| formula | space group | system | theory | remark | result |
|---|---|---|---|---|---|
| Rh<sub>2</sub>SnTe(100) slab | P2<sub>1</sub>, #4 | - | DFT (r2SCAN) | on (100), with the saddle 0.13 eV below the gas | activation barrier E<sub>a</sub> for dissociative adsorption of H<sub>2</sub>(g) calculated with the r2SCAN functional 0 eV |
| In<sub>8</sub>W<sub>7</sub>Se<sub>14</sub>S<sub>8</sub> | R3, #146 | - | DFT (r2SCAN) | - | net magnetization 0.00 μB per atom |
| CsRbSi<sub>2</sub>Te<sub>4</sub> | Fmm2, #42 | start: r²SCAN | G0W0 from r2SCAN | - | smallest direct energy gap from single-shot GW with r²SCAN orbitals and eigenvalues 3.29 eV; direct QP gap minus fundamental QP gap (G_0W_0 from r2SCAN) 0.10 eV |
| Mg<sub>2</sub>Ir<sub>5</sub>AlB<sub>2</sub>(100) slab | P4/mbm, #127 | - | DFT (r2SCAN) | - | γ<sub>surf</sub> 2.36 J/m^2 |
| LiTa<sub>5</sub>O<sub>13</sub> | Pmc2<sub>1</sub>, #26 | - | DFT (r2SCAN) | - | ΔE<sub>f</sub> -3.04 eV per atom |
| ZnO<sub>2</sub>(101) slab | Pnnm, #58 | - | DFT (r2SCAN) | - | ionization potential (IP) 5.27 eV |
| Ca2ZnAlO3(PO4) | P21 | - | DFT (r2SCAN) | - | ΔE<sub>f</sub> -2.88 eV per atom |
| TiO(SO<sub>4</sub>)·H<sub>2</sub>O | P-1, #2 | - | G0W0 from r2SCAN | - | smallest direct energy gap from single-shot GW with r²SCAN orbitals and eigenvalues 5.77 eV; direct QP gap minus fundamental QP gap (G_0W_0 from r2SCAN) 0.20 eV |